Computed values

crystal & space group & case & theory & remark & result & expt. \\
\hline
TiN(111), with a full layer of F in the places of the next N & - & surface N atom (bonded to 6 Ti; 2.3 Å below the surface's top heavy atom; one of 12 alike) & RPBE ΔSCF on r2SCAN+rVV10 geometries & its lab check passed, but had no case like this; an idealized termination & binding energy of the N 1s photoemission line (zero at the Fermi level, calibrated using one measured line) 397.66 eV; binding energy offset of the nitrogen 1s photoemission peak from the substrate's own peak 0.44 eV & - \\
a-SiO2 (normal density, bond-switching model) & - & one NH3 molecule, closest guest–host pair H···O at 1.87 Å, in one cell's bottleneck, bounded by a ring of 7 Si plus 7 O and centred 2.23 Å from the nearest atom of the glass without the guest & transition-state theory on r2SCAN+rVV10 & not checked against measurements; the glass is a bond-switching model; a lower path may be missing; uncertain by an order of magnitude or more; a real film may be far more permeable & log₁₀ gas permeability in mol·m/(m²·s·Pa), that cell, dilute limit, 200 °C -20.8; log₁₀ gas permeability in mol·m/(m²·s·Pa), that cell, dilute limit, 400 °C -19.2; log₁₀ gas permeability in mol·m/(m²·s·Pa), that cell, dilute limit, 900 °C -17.5 & - \\
a free-standing (101) film of 2 cation layers cut from tetragonal (P42/nmc) HfO2 & - & indexed on a 3.6 × 3.6 × 5.2 Å cell, with 4 × (O replaced by 2 F) on each face per 45 Å² cell & r2SCAN+rVV10 & not checked against measurements; the film left that phase as it relaxed, and what it became depends on the search; the phase may yet survive in DFT & surface excess energy per unit area, averaged over the top and bottom surfaces and referenced to the crystal and free HF and H2O at 0 K -1.174 J m-2; relative energy (references: monoclinic P21/c bulk, free HF and free H2O, 0 K) -691.1 meV per cation; substitution energy per O replaced with 2 F, relative to the clean slab, with HF as reactant and H2O as by-product (negative if exothermic) -1.850 eV; magnitude of the vacuum-level step across the film 0.00 eV & - \\
a free-standing (111) film of 5 cation layers cut from polar orthorhombic (Pca21) Hf0.5Zr0.5O2 & - & polar axis c, Hf and Zr in alternate planes, with 2 × (F⁻ added on the positive face and O replaced by F on the negative face) per 45 Å² cell & one-shot HSE06 on r2SCAN+rVV10 orbitals and geometries & not checked against measurements; it may have no barrier to the lower form; only metastable; the k-mesh can miss a band edge & bulk-based EA of the positively polarized surface 1.69 eV; E_vac − E_CBM(bulk) at the negative polar face 1.56 eV & - \\
inward hopping of N at the W (110) facet & - & most weakly bound N adatom at a coverage of 5.3 atoms/nm² (3 per cell), the rest remaining adsorbed, from its most stable surface site to its most stable subsurface site within 2.15 Å of the surface & RPBE on rescaled rev-vdW-DF2 geometries & not checked against measurements & energy barrier for the entire pathway, neglecting zero-point vibrational energy 2.74 eV & - \\
beta-Si3N4 & - & Si-site vanadium, total magnetic moment 1 μB for q = 0 and 2 μB for q = -1 & HISS & such barriers missed their lab check, and real ones can be far lower & Marcus activation energy for electron capture by the defect in charge state 0 2.45 eV; classical activation energy for hole capture at charge -1, from the CC diagram 1.17 eV; Marcus-theory energy barrier to hole capture, initial charge -1 1.05 eV & - \\
layered h-Al0.67Sc0.33N (constrained flat) with 18.8 cat.% Ca and charge-compensating nitrogen vacancies (6.25% of N sites) & - & no applied stress, one SQS realization with cell contents Al23Sc16Ca9N45 & r2SCAN+rVV10 & - & volume per cation site 24.40 Å3; c/a axial ratio 1.257 & - \\
N2H4 adsorbed on a free-standing hexagonal BN monolayer & - & molecularly adsorbed at 0.74 per nm² & r2SCAN+rVV10 & - & min. nonbonded d(N···B), N in adsorbate, B in surface 3.00 Å; largest N-H bond length change, adsorbed minus free molecule 0.002 Å; largest change in N-N bond length on adsorption -0.001 Å & - \\
CCHCHCCCO* → CCHCHCC* + CO* on Mo(111) & - & - & r2SCAN+rVV10//rev-vdW-DF2 & not checked against measurements & energy of reaction with all species adsorbed separately -0.17 eV & - \\
gaseous Zr(OtBu)4⁻ & - & doublet, anion of: tetrakis(tert-butoxo)zirconium & ωB97X-D3(BJ) & the ion is at best metastable & center–ligand internuclear distance R(Zr–O) 2.033 Å; smallest angle subtended at zirconium by two bonded oxygen atoms 92 deg; largest O–Zr–O bond angle 159 deg & - \\
Si(001)-(2×1):Cl at an in-plane strain of +1.5% & - & reaction SiCl2(g) + Cl* → SiCl3* (insertion in a surface bond) at a surface Si atom, slab model with a 2.44 nm² lateral cell & r2SCAN+rVV10 & not checked against measurements & pre-reaction adsorption energy, negative when bound -0.28 eV; reaction energy from separated reactants to product -1.77 eV & - \\
amorphous HfO2 on amorphous SiO2 & - & Hf atom (bonded to 5 O at 1.94 to 2.19 Å and 1 F at 2.33 Å; bonded to the added F; 1.4 Å into the amorphous HfO2 from the interface) at an O vacancy with added F (charge +1; 0.1 Å into the amorphous HfO2 from the interface) in a stack & HSE06 ΔSCF & atoms' shifts narrowly missed their lab check; one small model of the interface; the frozen core made Hf's shifts 21% too large in test molecules & XPS binding-energy shift of Hf 4f from the same atom's defect-free value 0.54 eV & - \\
gas-phase DI channel e⁻ + TiCl2(NH2) → 2e⁻ + TiCl(NH2)⁺ + Cl & - & - & B2GP-PLYP-D3(BJ)//ωB97X-D3(BJ) & not checked against measurements & 0 K thermochemical threshold energy 12.00 eV & - \\
the gas-phase dissociative ionization e⁻ + Ru(cod)(CO) → Ru(cod)⁺ + CO + 2 e⁻ & - & cod: 1,5-cyclooctadiene & PBE0-D3(BJ)//ωB97X-D3(BJ) & not checked against measurements & 0 K thermochemical threshold energy 7.90 eV & - \\
CNH2 adsorbed on Rh(111) already carrying 4.0 C adatoms per square nanometre & - & slab area 1.01 × 10⁻¹⁴ cm² per cell & rev-vdW-DF2 & this method missed its lab check on clean surfaces & formation energy relative to CH4(g), NH3(g) and H2(g) 0.80 eV; adsorption energy penalty vs. the clean surface (positive = weaker binding) 0.22 eV & - \\
the gas-phase reaction Hf(MeCp)F3 → Hf(MeCp)F2 + F & - & - & a collision-limit estimate on PBE0-D3(BJ) & not checked against measurements & log10 of an upper bound on the high-pressure rate constant in s⁻¹ at 200 °C -52.6; log10 of an upper bound on the high-pressure rate constant in s⁻¹ at 300 °C -40.4; log10 of an upper bound on the high-pressure rate constant in s⁻¹ at 400 °C -31.9 & - \\
4H-SiC & - & complex of a C vacancy and Si-site Ge, 4H polytype, charge +1, spin 1/2, on the hexagonal site of Si and the quasi-cubic site of C, about Cs symmetry, nucleus: C with 4 Si at 1.85 to 1.91 Å, 3.74 Å from the atom with the most spin, mean of 2 alike & r2SCAN on HSE06 geometries & in a test radical the isotropic part was over 25% off the all-electron value & ¹³C Fermi contact term a 19.7 MHz; axial component b of the carbon-13 hyperfine tensor (A∥ = a + 2b) 2.49 MHz & - \\
F occupying the oxygen site in a-Ga2O3 & - & O position with first-shell Ga at 1.81, 1.89, 1.90 Å in the undefected host, EF at the CB minimum, (1/2)F2 and (1/2)O2 as energy references & HISS & a learned potential made the glass; not checked against measurements; one site in one model; the ion has left its site, so it's more like an interstitial near a neutral vacancy & ΔEf (charge -1) -0.21 eV & - \\
non-crystalline In–Ga–Zn oxide with [In]:[Ga]:[Zn] = 4:2:3 & - & Ga atom (bonded to 4 O; to 5 O without the defect; 2.27 Å from the defect) at an O vacancy (charge +2; the missing O was bonded to 2 In and 2 Ga; nearest metals Ga at 2.3 Å, In at 2.3 Å, Ga at 2.6 Å, In at 2.6 Å and In at 3.4 Å) & r2SCAN & not checked against measurements; a learned potential made the glass; without the cell's charged background, about 0.2 eV higher per unit of positive charge; with the core hole its sign may differ & initial-state chemical shift of the Ga 1s binding energy from its mean in the defect-free film 0.29 eV; initial-state chemical shift of the Ga 1s XPS binding energy from the same atom's defect-free value 0.29 eV & - \\
aqueous-phase scission of the silicon–germanium bond in Si(GeH3)2(OH)-GeH3 (a molecular model for SiGe) by the OH⁻ ion & - & 3 extra explicit H2O, [etchant] = 1 M, associative pathway & ωB97M-V/SMD//B3LYP-D4 & this method missed its lab check & ΔEel(separated reactants → product complex) -143.6 kJ/mol & - \\
wurtzite-type GaN with lithium substituted on 12.5% and silicon on 25% of the cation sites & - & no applied stress, one SQS realization with cell contents Ga30Si12Li6N48 & r2SCAN+rVV10 & - & mean Ga charge state from Bader partitioning, positive for electron loss 1.67 e; mean Li charge state from Bader partitioning, positive for electron loss 0.87 e; mean Si charge state from Bader partitioning, positive for electron loss 3.14 e; mean N charge state from Bader partitioning, positive for electron loss -1.94 e & - \\
Cu & Fm-3m & (320) surface, unreconstructed, vicinal to (110) & PBEsol & not checked against measurements & surface energy 1.97 J m-2 & Cu (Fm-3m): mean surface energy = 1.75 J/m² (in ultra high vacuum or helium) \\
Cu2O(100) surface bearing 5.6 bridging OH groups per nm², representing the native oxide of copper & - & reaction AlMe2(OiPr) → AlMe(OiPr)* + Me* (AlMe2(OiPr) = isopropoxodimethylaluminium), 1.43 nm² supercell, gas pressure 10 Pa & transition-state theory on HSE06-D3(BJ)//r2SCAN+rVV10 & r2SCAN+rVV10 missed its lab check on sticking probabilities; includes a rearrangement of the surface; the product can fall back, so it assumes a further step that takes 1 s; with estimated vibrations & common logarithm of the net per-site reaction rate in s⁻¹ at 150 °C, competition from other reactions ignored -3.3; common logarithm of the net per-site reaction rate in s⁻¹ at 250 °C, competition from other reactions ignored -2.6; common logarithm of the net per-site reaction rate in s⁻¹ at 350 °C, competition from other reactions ignored -3.5; common logarithm of the net per-site reaction rate in s⁻¹ at 450 °C, competition from other reactions ignored -5.1 & - \\
CH3CCHCCH2* on Co/Si-terminated CoSi(100) & - & - & rev-vdW-DF2 & - & q_ads (Bader) -1.76 e; ΔΦ_ads at an area of 1.17 nm² per adsorbate -0.53 eV; highest harmonic vibrational frequency of the adsorbate 2988 cm^-1 & - \\
zinc-blende GaP & F-43m, #216 & Ga-site Tc, total magnetic moment 1 μB for q = +1 and 0 μB for q = 0 & HSE06 & such values missed their lab check & photoluminescence linewidth at 0 K for recombination of a conduction-band electron with the defect in charge state +1 0.13 eV & - \\
an O vacancy in amorphous In2O3 & - & Fermi level at the conduction band minimum, against ½O2 & r2SCAN & a learned potential made the glass; not checked against measurements & std. dev. of formation energy over sites, q = +2 0.61 eV & - \\
a-InGaZnO4 obtained at a quenching rate of 270 K ps⁻¹ & - & Zn atom (neighbours O at 1.91, 1.95, 2.03 and 2.05 Å; H at 1.79 Å; nearest metal Ga at 3.05 Å; 1.79 Å from the defect) at interstitial H (charge 0; as H on metal; nearest metals Zn at 1.8 Å, Zn at 2.0 Å, In at 2.3 Å, Ga at 2.7 Å and Ga at 3.1 Å) & LAK on r2SCAN geometries & a learned potential made the glass; this form is never the stable one in HSE06 & l = 0 component of the spin population in the atom's PAW augmentation sphere -0.015 electrons; p-orbital spin population in the atom's PAW sphere -0.010 electrons; l = 2 spin population in the atom's PAW augmentation sphere 0.080 electrons & - \\
H interstitial in amorphous In-Ga-Zn-O (In:Ga:Zn = 10:1:1) & - & sample #3 (177 atoms), Fermi level at the CBM, relative to ½H2 & r2SCAN & a learned potential made the glass; not checked against measurements & ΔEf of the most stable configuration among the sites, q = +1 -1.75 eV; most-stable-site formation energy (charge -1, only hydridic H counted at -1) 0.91 eV & - \\
wurtzite Al0.75Sc0.25N doped with 33.3% Ga on the cation sites & - & unstressed, one Al20Ga16Sc12N48 SQS, uniform polarity inversion across the flat-layer hexagonal state & r2SCAN+rVV10 & this method missed its lab check; real films switch at far lower fields & Ec (intrinsic, max. path slope, forward) 23.2 MV/cm; intrinsic coercive field from the maximum slope of the switching path, backward 22.9 MV/cm & - \\
titanium-doped HfO2 in the polar Pca2_1 phase, Ti on 9.38% of cation sites & - & no applied stress, one SQS realization with cell contents Hf29Ti3O64 & r2SCAN+rVV10 & not checked against measurements & theoretical electronic band gap (counting any defect levels) 3.36 eV & - \\
second intermediate in the aqueous cleavage of the Si-O bond of Si(OH)3-OSn(OH)3 (a cluster model of a silicate of Sn) by F⁻ & - & 3 further explicit waters, etchant at 1 mol/L, associative path; at this point: adduct & B3LYP-D4/C-PCM & - & Si(central)–O(leaving) bond length 1.828 Å; length of the new Si-F bond 1.724 Å; ∠(new bond, bond to LG) 177 deg & - \\
ferroelectric orthorhombic (Pca2_1) HfO2(001) sandwiched between short-circuited Si-terminated MoSi2(001) electrodes & - & 8 cation planes thick, tetragonal MoSi2 strained to fit the film, abrupt single-domain model, polarization counted from cubic fluorite, planes counted from the interface that the polarization points away from & r2SCAN+rVV10 & not checked against measurements & mean cation Bader charge q_Bader in cation plane 1 2.54 e; mean cation Bader charge q_Bader in cation plane 2 2.66 e; mean cation Bader charge q_Bader in cation plane 3 2.66 e; mean cation Bader charge q_Bader in cation plane 4 2.66 e; mean cation Bader charge q_Bader in cation plane 5 2.66 e; mean cation Bader charge q_Bader in cation plane 6 2.66 e & - \\